| compound | space group | method | remark | formation energy [eV atom⁻¹] |
|---|---|---|---|---|
| Ba3SrCo2Pd2N2 | Fmmm, no. 69 | DFT-LDA | doubtful: it includes the strain energy of another functional's geometry | -0.6 |
| SrPtCu4 | P-6m2 | DFT (PBEsol) | - | -0.2 |
| Mg2CdZnS4 | R3m, no. 160 | DFT (PBEsol) | - | -1.0 |
| YSc3Hf4Ag4 | Cm, no. 8 | AM05 | doubtful: it includes the strain energy of another functional's geometry | -0.1 |
| Ru3As2P10 | P1 | r2SCAN meta-GGA | - | -0.5 |
| Ca2AgIn | P4/mmm, no. 123 | PET-OMat-S (machine-learned potential) | - | -0.4 |
| Hf2GaC | R-3m, no. 166 | r2SCAN meta-GGA | - | -0.9 |
| Hf2V3Mn | R-3m | RPA@r²SCAN | - | -0.1 |
| LuRu2B2 | I4/mmm | HSE06 hybrid DFT | - | -0.6 |
| TiTa2W3 | P4/mmm, no. 123 | DFT (PBEsol) | - | 0.0 |
| Pt5Ag4 | I4/mmm, no. 139 | DFT-LDA | doubtful: it includes the strain energy of another functional's geometry | 0.0 |
| CaLaAuCu | P3m1 | PET-OMat-S (machine-learned potential) | - | -0.4 |
| Te4Bi3AsSe2 | Cm | vdW-DF-cx | - | -0.2 |
| La2CdSi | Pmmm, no. 47 | optB88-vdW | - | -0.5 |
| Cs2LiIrO6 | Fm-3m, no. 225 | BLYP | doubtful: it includes the strain energy of another functional's geometry | -1.1 |
| Al3BP4 | P-4m2 | DFT-LDA | - | -0.4 |
| CdGeBr6 | R-3, no. 148 | r²SCAN+rVV10 | - | -0.9 |
| NbTaWMo | Pmmm | HSE06 hybrid DFT | - | -0.1 |
| ZrAgAl2 | P4/mmm | DFT-LDA | - | -0.4 |
| MgSi2 | R-3m, no. 166 | DFT (PBEsol) | - | 0.0 |
| Pd4Si3Ge | Pm | HSE06 hybrid DFT | - | -0.6 |
| TiNiSb | P6_3mc, no. 186 | DFT-LDA | - | -0.5 |
| MgSn2Se3 | P-3m1 | SCAN+rVV10 | - | -0.7 |
| Sc3Hf2ZrNi6 | C2/m, no. 12 | r2SCAN meta-GGA | - | -0.4 |